DFT results

PBEsol ΔSCF on r2SCAN+rVV10 geometries run on bare Ru(0001), S atom (bonded to 2 H, and to 2 Ru of the surface) of intact adsorbed H2S, coverage 0.99 per nm² (remark: at best metastable, as a reacted form is lower) finished: core-level S 2p3/2 binding energy (from the Fermi level, calibrated to one measured line) = 164.15 eV